First-principles data

Pb3CrO6 (Cmc21) by DFT (PBEsol) → minimum principal converse piezoelectric coefficient d with the field along the polar axis -1.8 pC/N, maximum thickness-shear electromechanical coupling coefficient k² 9.4 %, highest e31,f of a substrate-clamped film 0.72 C/m², (e31,f²/ε)_max 3.1 GPa